First-principles data

Task: estimate the r2SCAN+U result for Ca2Fe10O17 in P321, trigonal.
Answer: ΔH_f -1.88 eV/atom

Task: estimate the DFT-r2SCAN result for a (1 0 0)-oriented surface of IrMo2Pt in Pmma, orthorhombic.
Answer: E_vac − E_F 5.01 eV

Task: estimate the r2SCAN+U result for CuCo2O3(OH) in P21/m.
Answer: ΔH_f -1.13 eV/atom

Task: estimate the DFT-r2SCAN result for O3SbY in P2_1/c, monoclinic.
Answer: net magnetic moment μ 0.00 μ_B/atom

Task: estimate the DFT-r2SCAN result for a boron interstitial defect (B_{i}) in Cd3Pt5 in P4/mmm, tetragonal.
Answer: binding energy of a single interstitial B atom 1.82 eV, relaxation volume Ω_rel of an interstitial boron atom 9.1 Å3 and change in total magnetization of the cell upon insertion of one B atom 0.00 Bohr magnetons

Task: estimate the DFT-r2SCAN result for Mg2Hf5N8 in C2/m.
Answer: volumetric mass density 9.66 g cm⁻³, cohesive energy E_c 6.55 eV/atom and density of states at the Fermi level 0.007 per eV per atom

Task: estimate the r2SCAN+rVV10 result for Bi14Br16Pd in P-1, triclinic.
Answer: ΔH_f -0.56 eV/atom

Task: estimate the r2SCAN, harmonic result for Ge6In14PdS28 in P-1, triclinic.
Answer: r2SCAN-calculated lowest optical vibrational frequency at Γ (minus sign for imaginary modes) -51 cm⁻¹, max. phonon frequency at q = 0 (r2SCAN, without NAC) 334 cm⁻¹, softest cell-doubling zone-boundary phonon in r2SCAN (imaginary frequencies given as negative) -51 cm⁻¹, r²SCAN minimum phonon frequency (negative if imaginary, otherwise set to 0) -51 cm⁻¹ and maximum phonon wavenumber at the r2SCAN level 336 cm⁻¹

Q: What does DFT-HSE06 give for As2Ca4Cd2Te3 in P-3m1, trigonal?
A: The calculated energy gap is 1.51 eV.

Task: estimate the DFT-r2SCAN result for a (0 1 -1)-oriented surface of Ir15La16O48Tl in P-1, triclinic.
Answer: IP 3.39 eV

Task: estimate the DFT-r2SCAN result for BeCa8Mn15P16 in P1, triclinic.
Answer: cell volume per atom 19.2 A^3/atom

Task: estimate the DFT-r2SCAN result for MgNb2O4 in Pnnm, orthorhombic.
Answer: ε_∞ (r2SCAN) 8.29

Task: estimate the SCAN result for interstitial Cu in Li3Mg2Zn2NbS8 in P-4.
Answer: change in total magnetization of the cell upon insertion of one Cu atom 1 Bohr magnetons

Task: estimate the DFT-r2SCAN result for B5C25Cs4 in Amm2, orthorhombic.
Answer: ΔH_f -0.14 eV/atom

Q: What does DFT-r2SCAN give for SrCaU2O8 in C2/m?
A: The volumetric mass density is 7.65 g cm⁻³, the decomposition energy ΔE_d (compound minus competing phases) is 6 meV/atom and the cohesive energy E_c is 6.59 eV/atom.

Q: What does DFT-r2SCAN give for SiTi2 in Pnma, orthorhombic?
A: The calculated energy gap is 0.00 eV.

Task: estimate the DFT-HSE06 result for IrS3Sc in R-3, rhombohedral.
Answer: calculated minimum vertical gap between the valence and conduction bands 1.77 eV and calculated fundamental gap including spin–orbit effects 1.61 eV

Q: What does DFT-r2SCAN give for Ni15Ir8B6 in Fm-3m?
A: The cell volume per atom is 10.9 A^3/atom.

Task: estimate the r2SCANh result for LiO28SV7Zn7 in P1, triclinic.
Answer: calculated energy gap 3.79 eV

Task: estimate the HSE06+D3 result for I2Sn in P-3m1, trigonal.
Answer: ΔH_f -0.52 eV/atom
In the lab, I2Sn (C2/m) shows a formation enthalpy of -143.9 kJ/mol, or -0.4971 eV/atom (298 K).

Task: estimate the DFT-r2SCAN result for a (0001)-oriented surface of I2O15Zn8 in P-31m, trigonal.
Answer: IP 7.63 eV

Task: estimate the the study of a defect (r2SCAN, against HSE06's band edges) result for a fluorine interstitial defect (F_{i}) in Ca2O5W in P2_1/c, monoclinic.
Answer: ΔE_f of the defect at midgap under optimal growth conditions for its formation 1.40 eV and E_f(F_i) at E_F = E_VBM + E_g/2 with μ_F at its elemental value -2.16 eV

Task: estimate the DFT-r2SCAN result for BCTa2 in Cmcm, orthorhombic.
Answer: ΔH_f -0.73 eV/atom

Q: What does DFT-r2SCAN give for C4Sr3Te in C2/m, monoclinic?
A: The m*_DOS,e is 0.93 mₑ, the DOS effective mass m_d* for holes is 1.73 mₑ, the smallest splitting between the lowest and next conduction bands near the conduction band minimum is 1.59 eV, the electron effective mass in the lightest direction is 0.35 mₑ, the largest principal value of the conduction-band effective mass tensor is 0.65 mₑ and the energy separation between the CBM and the opposite-spin conduction band edge is 0.00 eV.

Q: What does DFT-r2SCAN give for Ni6Cu3InGa2 in P-3m1?
A: The cell volume per atom is 11.9 A^3/atom.

Task: estimate the DFT-r2SCAN result for CsS6Sc3Th2 in P-3m1, trigonal.
Answer: volumetric mass density 5.78 g cm⁻³, decomposition energy ΔE_d (compound minus competing phases) 47 meV/atom, cohesive energy E_c 5.55 eV/atom and density of states at the Fermi level 0.41 per eV per atom

Task: estimate the DFT-r2SCAN result for CsFeOsSc4Te2 in P4/mmm, tetragonal.
Answer: bulk modulus 41 GPa

Task: estimate the DD-r2SCANH with spin-orbit coupling result for CdIn2P4Sn in I-4, tetragonal.
Answer: energy by which the lowest direct gap exceeds the band gap with the DD-r2SCANH functional 0.00 eV

Q: What does DFT-r2SCAN give for O2Ti in P2_1/m, monoclinic?
A: The volumetric mass density is 3.81 g cm⁻³, the decomposition energy ΔE_d (compound minus competing phases) is 94 meV/atom and the cohesive energy E_c is 6.69 eV/atom.
In experiments on O2Ti (rutile, P42/mnm), the cohesive energy is 458 kcal/mol, or 6.62 eV per atom. In experiments on O2Ti (α), the density is 4.14 g/cm³.

Task: estimate the the study of adsorption in HSE06 (starting from r2SCAN+rVV10's structures) result for a (0 0 1)-oriented surface of TeZn in P4_2/mnm, tetragonal (slab: large).
Answer: CO adsorption energy (HSE06) -0.23 eV

Q: What does r2SCAN+rVV10 give for a (0001)-oriented surface of Ba2O in P-3m1, trigonal?
A: The γ_surf is 0.49 J/m2.

Q: What does DFT-r2SCAN give for IO12Sr5V3 in P6_3/m, hexagonal?
A: The bulk modulus is 54 GPa.